compound; case; functional; remark; result
ZrO2 with the tetragonal P42/nmc structure; in-plane cell vectors of the polar phase's (111) plane scaled by +1% biaxial strain, own orientation of lowest energy; r2SCAN+rVV10; not checked against measurements; "smallest of the three pseudocubic lattice parameters 5.096 angstrom; intermediate edge length of the pseudocubic cell 5.097 angstrom; largest of the three pseudocubic cell lengths 5.229 angstrom"
amorphous HfO2 with 6.7 OH per nm²; "reaction O-H* + Hf(OtBu)4 → O-Hf(OtBu)3* + tBuOH (Hf(OtBu)4 = tetrakis(tert-butoxo)hafnium) at a full inhibitor layer of (dimethylamino)trimethylsilane (bound by SiMe3(NMe2) + H* → SiC3H9* + C2H7N; 2.5 per nm²), 1.19 nm² cell, gas at 10 Pa"; transition-state theory on rev-vdW-DF2//r2SCAN+rVV10; "not checked against measurements; a surface atom is drawn up, over an unknown barrier; crowded by its periodic images; from a constrained structure, not a true saddle; one patch of a glass that a learned potential made; the top may be a constrained point on the way into the layer; with estimated vibrations"; "log10(r_net / s⁻¹) per site at 150 °C, competing reactions neglected -16.0; log10(r_net / s⁻¹) per site at 250 °C, competing reactions neglected -14.5; log10(r_net / s⁻¹) per site at 350 °C, competing reactions neglected -13.5"